Calculated properties

amorphous InGaZnO4 generated with a cooling rate of 270 K/ps, O atom (bonded to 1 In, 2 Ga and 1 Zn; to 1 In and 2 Ga without the defect; 3.03 Å from the defect) at an O vacancy (charge 0; the missing O was bonded to 1 In and 2 Ga; nearest metals Ga at 1.4 Å, Ga at 1.5 Å, In at 2.3 Å, In at 3.3 Å and In at 3.7 Å) | LAK on r2SCAN geometries (remark: such values missed their lab check; a learned potential made the glass; includes a lasting rearrangement of the glass) | ¹⁷O quadrupolar coupling constant C_Q 2.98 MHz